r²SCAN+rVV10 gives an F atom (in F5W; bonded to W; accepting an H bond from O; one of 4 alike) of the adsorbed product of the step O-H* + WF6 → O-WF5* + HF on hydroxyl-covered β-Ga₂O₃(010) slab with 5.8 terminal and 5.8 bridging OH per nm² of surface (coverage 0.73 per nm²) (remark: the product may have lower forms) a r(F-W) of 1.87 Å, a H···acceptor distance of the hydrogen bond accepted from O of 1.93 Å and a vertical offset Δz from the highest non-H atom of the pre-adsorption surface of 1.1 Å.